Simulation summary

Task: estimate the r²SCAN with spin-orbit coupling result for defect chalcopyrite HgIn$_2$Te$_4$ (geometry: r2SCAN-rVV10).
Answer: computed E$_g$^dir 0.73 eV
In the lab, it shows a band gap of 0.86 eV (defect chalcopyrite, 298 K, structure assignment uncertain).

Task: estimate the r²SCAN+rVV10, corrected for spin-orbit coupling result for Th3P4-type Nd$_3$Te$_4$.
Answer: E$_{form}$ -1.68 eV atom⁻¹